Calculated properties

We ran r2SCAN+rVV10 on SrPdAsP [Amm2, No. 38] and found that its field gradient Vzz at As is 18.32 10²¹ V/m², its asymmetry η of the gradient at As is 0.40, its quadrupole resonance frequency of ⁷⁵As is 70.7 MHz and its quadrupole coupling of ⁷⁵As is 137.8 MHz.
When NaAsS2 [P21/c] is calculated with r2SCAN+rVV10, the field gradient Vzz at As is -19.70 10²¹ V/m², the asymmetry η of the gradient at As is 0.53, the quadrupole resonance frequency of ⁷⁵As is 77.5 MHz and the quadrupole coupling of ⁷⁵As is 148.2 MHz.